compound, case, method, remark, result
zinc blende BN, "Mg–vacancy defect pair (Mg_B–V_B), charge state -1, total spin 1/2, approximate point group C1", HSE06, the ground state is unsure, net spin on all the B atoms -0.01 electrons; net spin on all the Mg atoms 0.00 electrons; net spin on all the N atoms 1.02 electrons
4H-SiC, "B–Sc defect pair (B_Si–Sc_Si), 4H, charge state -1, S = 1/2, hexagonal and quasi-cubic Si sites, approximately Cs symmetry", r2SCAN on HSE06 geometries, -, net spin on all the B atoms -0.01 electrons; net spin on all the C atoms 0.87 electrons; net spin on all the Sc atoms 0.11 electrons; net spin on all the Si atoms 0.03 electrons
zircon-type HfSiO4, "B–vacancy defect pair (B_Si–V_O), spin-1/2 center with charge 0, near-Cs symmetry", PBEsol on HSE06 geometries, -, net spin on all the B atoms 0.08 electrons; net spin on all the Hf atoms 0.59 electrons; net spin on all the O atoms 0.32 electrons; net spin on all the Si atoms 0.01 electrons